{"formula": "Ti5Zr3N4", "sg": "Imm2", "xc": "PBEsol", "polycrystalline longitudinal elastic wave velocity vl [km s⁻¹]": 7.764, "S-wave velocity of the polycrystalline material [km s⁻¹]": 4.393, "ΘD (elastic) [K]": 612.1}
{"formula": "MgY3N", "sg": "Pm-3m", "xc": "PBEsol", "polycrystalline longitudinal elastic wave velocity vl [km s⁻¹]": 5.668, "S-wave velocity of the polycrystalline material [km s⁻¹]": 3.357, "ΘD (elastic) [K]": 392.5}